Simulation summary

- 21R-silicon carbide, -3% uniaxial strain along [1-100]: DFT-PBEsol a-axis lattice constant 3.018 Å, unit-cell edge length c 53.01 Å, mass density 3.283 g/cc, mean nearest-neighbour (NN) spacing 1.859 Å, distance from silicon to the closest atom in its first coordination shell 1.858 Å, longest Si–neighbour distance in the first coordination sphere 1.891 Å; vs lab value: unstrained SiC (21R, R3m): a = 3.073, c = 52.78 Å (300 K); unstrained SiC (6H, P63mc): density 3.217 g/cm³ (X-ray)